Computed values

compound, space group, theory, remark, Seebeck coefficient at zero doping and 300 K with 1/τ(E) ∝ DOS(E) [μV/K], Seebeck coefficient at zero doping and 600 K with 1/τ(E) ∝ DOS(E) [μV/K], Seebeck coefficient at zero doping and 900 K with 1/τ(E) ∝ DOS(E) [μV/K]
Sr₂AgBi, "Fm3̄m, No. 225", r2SCAN with spin–orbit coupling, "The undoped crystal's own electrons and holes change the coefficient by 10 μV/K or more up to 10¹⁹ per cm³ at 300 K, up to 10²⁰ at 600 K and up to 10²⁰ at 900 K, and the second set's often at heavier doping and lower temperature too. Those values, of which some even have their sign reversed, hang on the gap, and on giving electrons and holes the same relaxation time. r2SCAN usually makes a gap too narrow. HSE06 gives these bands a gap of 0.04 eV", 106, 62, 46